Calculated properties

| formula | symmetry | theory | E_form [eV/atom] |
|---|---|---|---|
| AuFeSe3Zn | Pca21, No. 29 | r2SCAN+rVV10 | -0.34 |
| Lu2NiO5 | Pnma, No. 62 | r2SCAN+U | -2.64 |
| F4Ga2Te | P21/m, No. 11 | r2SCAN+rVV10 | -2.25 |
| AlO5ScTi | Cm, No. 8 | DFT-r2SCAN | -3.41 |
| O4PtSc | I41md, No. 109 | DFT-r2SCAN | -1.84 |
| BiMoO3 | P21/c | r2SCAN+rVV10 | -1.72 |
| TiWO5 | P-1 | r2SCAN+rVV10 | -2.73 |
| As2BaTi | Cmce, No. 64 | DFT-r2SCAN | -1.09 |